{"compound": "Ti3AgS6", "space_group": "P-31c", "system": "neutral Ti_i center, 40 atoms per supercell, pure elements as reference", "method": "BEEF-vdW", "remark": "doubtful: it includes the strain energy of another functional's geometry", "formation energy [eV]": -1.12}
{"compound": "Mo3N2", "space_group": "C2/c", "system": "neutral Mo interstitial, 30-atom cell, Mo-rich", "method": "optPBE-vdW", "remark": "doubtful: it includes the strain energy of another functional's geometry", "formation energy [eV]": 6.76}
{"compound": "Sb6SSe3Te5", "space_group": "P1", "system": "neutral V_Se center (site 2 of 3), 30-atom supercell", "method": "TM", "calculated widest gap near the Fermi level [eV]": 0.303, "calculated gap between filled and empty levels [eV]": 0.303}
{"compound": "HgB2C8N8", "space_group": "P-3m1", "system": "ultrathin sheet, 1-layer-thick film", "method": "r2SCAN+D3(BJ)", "cleavage energy [J/m²]": 0.35}
{"compound": "Y2Au2SiGe", "space_group": "Cm", "method": "DFT-LDA", "remark": "doubtful: the average over energy may be far from the value at the Fermi level itself, and can even change the other way", "density of states within about 0.4 eV of the Fermi level [states/eV per atom]": 0.452}
{"compound": "VTaCSi", "space_group": "P-3m1", "system": "B_C center (next to 6 V), 1 of 8 replaced", "method": "rMS-RPBEl", "density of states within about 0.4 eV of the Fermi level [states/eV per atom]": 0.408}
{"compound": "monazite-type calcium selenate", "space_group": "P2_1/c", "system": "neutral V_Ca center, 24-atom supercell", "method": "r2SCAN meta-GGA", "net spin moment of the cell [μB]": 2, "largest spin moment on one atom [μB]": 0.606}
{"compound": "SbVO4", "space_group": "Cmc21", "method": "MACE-MPA-0 (machine-learned potential)", "volume [Å³ per atom]": 14.7}
{"compound": "BaPdO3 (110)", "space_group": "C2/m", "system": "9.7 Å thin film", "method": "DFT (PBEsol)", "electron affinity [eV]": 2.48}
{"compound": "KTlO2", "space_group": "R-3m", "system": "Cd substituting for Tl, 1 in 13", "method": "r2SCAN meta-GGA", "substitution energy [eV]": 0.60}
{"compound": "thortveitite-type scandium pyrogermanate", "space_group": "C2/m", "system": "Nb_Ge center, 1 of 6 replaced", "method": "HSE06 hybrid DFT", "substitution energy [eV]": -1.55}
{"compound": "Cd2OS", "space_group": "Pnma", "system": "Hg_Cd center (4-fold site), 1 of 16 replaced", "method": "r2SCAN meta-GGA", "substitution energy [eV]": 1.51}
{"compound": "Zr3Co4Ge4", "space_group": "Immm", "method": "SevenNet-0 (machine-learned potential)", "volume [Å³ per atom]": 15.3}
{"compound": "α-dicobalt silicide", "system": "Sn_Co center (site 1 of 2), 1 of 16 replaced", "method": "r2SCAN meta-GGA", "density of states within about 0.4 eV of the Fermi level [states/eV per atom]": 0.542, "spin polarisation near the Fermi level [%]": -22.68, "net spin moment of the cell [μB]": 9.075, "largest spin moment on one atom [μB]": 1.211}
{"compound": "Ba2Pt3AuGa4", "space_group": "P-4m2", "system": "Al_Pt center (4-fold site), 1 of 12 replaced", "method": "PET-OMat-S (machine-learned potential)", "substitution energy [eV]": 1.06}
{"compound": "KGaPo2 (101)", "space_group": "I4/mcm", "system": "8.2 Å thin film", "method": "optB88-vdW", "electron affinity [eV]": 3.37}
{"compound": "Ti3HfCN3", "space_group": "Amm2", "method": "r2SCAN meta-GGA", "formation energy [eV per atom]": -1.72}
{"compound": "In5Al2As7", "space_group": "I-4m2", "system": "neutral V_As center (site 3 of 4), 28-atom supercell", "method": "r2SCAN meta-GGA", "calculated gap between filled and empty levels [eV]": 0.000}
{"compound": "InGaAs2", "space_group": "I-42d", "system": "(110) surface, 10.4 Å film", "method": "PET-OMAD-S (machine-learned potential)", "surface energy [J/m²]": 0.57}
{"compound": "Pt5PdCu4 (110)", "space_group": "P4/mmm", "system": "5.8 Å thin film", "method": "HSE06 hybrid DFT", "remark": "doubtful", "density of states within about 0.2 eV of the Fermi level [states/eV per atom]": 0.576}
{"compound": "Sc3Hf2ZrIr6", "space_group": "Cmmm", "method": "PET-OMat-S (machine-learned potential)", "formation energy [eV per atom]": -0.97}
{"compound": "Ga4AlN2P3 (11-20)", "space_group": "R3m", "system": "3.6 Å thin film", "method": "optB88-vdW", "ionization energy [eV]": 5.98}
{"compound": "In4Al2N5As", "space_group": "Cm", "system": "Si_Al center (4-fold site), 1 of 6 replaced", "method": "r2SCAN+SOC", "density of states within about 0.4 eV of the Fermi level [states/eV per atom]": 0.098}
{"compound": "PbCdI4", "space_group": "C2/m", "method": "HSE06+D3(BJ)", "calculated widest gap near the Fermi level [eV]": 2.752, "calculated gap between filled and empty levels [eV]": 2.752}
{"compound": "two-layer pseudowollastonite (calcium metasilicate)", "method": "DFT-LDA", "remark": "doubtful: it includes the strain energy of another functional's geometry", "formation energy [eV per atom]": -3.38, "experiment": "formation enthalpy -377.4 kcal/mol (α (pseudowollastonite), 298 K)"}
{"compound": "magnesium tetraboride (MgB4)", "space_group": "Pnma", "system": "Lu_Mg center, 1 of 8 replaced", "method": "r2SCAN meta-GGA", "lattice constant a [Å]": 5.398, "lattice constant b [Å]": 4.383, "lattice constant c [Å]": 7.566, "mean distance from the doped site to its 5 nearest neighbours [Å]": 2.525, "change in volume per atom [%]": 0.752}
{"compound": "stannite Cu2HgGeS4", "space_group": "I-42m", "system": "P substituting for Ge, 1 in 4", "method": "DFT-LDA", "remark": "doubtful: it includes the strain energy of another functional's geometry", "substitution energy [eV]": 1.53}
{"compound": "LaNiO6I", "space_group": "P312", "system": "(11-20) surface, 5.2 Å film", "method": "r2SCAN meta-GGA", "largest spin moment on one atom [μB]": 1.075}
{"compound": "Li2HfCl6", "space_group": "R-3", "system": "sheet, 1 layer", "method": "HSE06+D3", "electron affinity [eV]": 3.40}
{"compound": "ScPtPdIn", "space_group": "F-43m", "method": "DFT (PBEsol)", "remark": "without LO-TO splitting", "highest zone-center phonon [cm⁻¹]": 219}
{"compound": "La2Pt3AgSn4", "space_group": "P-4m2", "system": "neutral Sn vacancy (site 1 of 3), 30-atom cell", "method": "r2SCAN+SOC", "density of states within about 0.4 eV of the Fermi level [states/eV per atom]": 0.486}
{"compound": "Co3Ni", "space_group": "R-3m", "method": "HSE06 hybrid DFT", "magnetic moment [μB per atom]": 1.65}